r2SCAN+rVV10 shifted to the HSE06 gap predicts that NpSrK2Te4 [P2/m] has a theoretical onset above band gap of 0.38 eV, an onset of direct absorption at 10 per μm of 1.79 eV, a direct absorption at 589 nm of 14 per μm and an efficiency of an ideal solar cell 0.5 μm thick by direct absorption of 21.4 %.